Calculated properties

formula; case; functional; remark; ⁶⁷Zn quadrupole coupling C_Q (eQV_zz/h) [MHz]
amorphous Ga-Zn oxide (Ga:Zn = 1:5); "Zn atom (bonded to 4 O; 3.23 Å from the defect) at interstitial H (charge -1; as H on metal; nearest metals Zn at 1.6 Å, Zn at 1.8 Å, Zn at 3.1 Å, Zn at 3.2 Å and Ga at 3.3 Å)"; HSE06 on r²SCAN geometries; "such values missed their lab check; a learned potential made the glass; usually not the lowest form at this charge"; -19.8
amorphous In-Zn oxide (In:Zn = 5:1); "Zn atom (bonded to 3 O and 1 H; to 4 O without the defect; 1.85 Å from the defect) at an O vacancy holding one H (charge +1; as H on metal; the missing O was bonded to 1 In and 2 Zn; nearest metals Zn at 1.8 Å, Zn at 1.9 Å, In at 2.0 Å, In at 3.2 Å and In at 3.7 Å)"; LAK on r²SCAN geometries; "such values missed their lab check; a learned potential made the glass"; 31.9